r²SCAN molecular dynamics run on Si3N4, Si PKA, β-Si3N4 type, site 4-fold coordinated by N, 182-atom simulation cell at 0 K, initial velocity tilted ≈3° from [10-10] and 51° from head-on with a bonded atom, Si lying 2.8 Å along the initial line of flight and 1.1 Å off it finished: maximum PKA displacement at a recoil energy of 32.6 eV = 2.92 Å, maximum PKA displacement at a recoil energy of 35.7 eV = 3.32 Å